Formula  System  Method  Remark  Result
OH- and NH-terminated β-Si$_{3}$N$_{4}$(0001) (6.0 OH/nm², 6.0 NH/nm²)  reaction O-H* + Ru(dmbd)(CO)3 → O-Ru(CO)3(dmbd·H)* (Ru(dmbd)(CO)3 = tricarbonyl(2,3-dimethylbutadiene)ruthenium), 1.50 nm² cell  r2SCAN+rVV10  the slab has a lower form  d_H-C (new bond, product state) 1.08 Å; d_Ru-O (new bond, product state) 2.16 Å
amorphous SiO$_{2}$ with 4.1 OH per 100 Å² of surface  reaction O-H* + Mo(cht)(CO)3 → O-Mo(CO)3(cht·H)* (Mo(cht)(CO)3 = tricarbonyl(cycloheptatriene)molybdenum), 1.45 nm² cell  r2SCAN+rVV10  one patch of a glass that a learned potential made; the slab has a lower form  d_H-C (new bond, product state) 1.09 Å; d_Mo-O (new bond, product state) 2.16 Å
hydroxylated ZrO$_{2}$($\bar{1}$11) in the monoclinic phase, with 4.5 bridging OH/nm²  reaction O-H* + Ru(tmm)(CO)3 → O-Ru(CO)3(tmm·H)* (Ru(tmm)(CO)3 = tricarbonyl(trimethylenemethane)ruthenium), 1.33 nm² cell  r2SCAN+rVV10  -  d_H-C (new bond, product state) 1.08 Å; d_Ru-O (new bond, product state) 2.05 Å
Si(100)-(2×1), with one H on each dimer atom  reaction Si-H* + Ru(cymene)(chd) → Si-Ru(chd)(cymene·H)* (Ru(cymene)(chd) = (1,3-cyclohexadiene)(p-cymene)ruthenium), 1.18 nm² cell  r2SCAN+rVV10  the product is barely a minimum  d_H-C (new bond, product state) 1.29 Å; d_Ru-Si (new bond, product state) 2.48 Å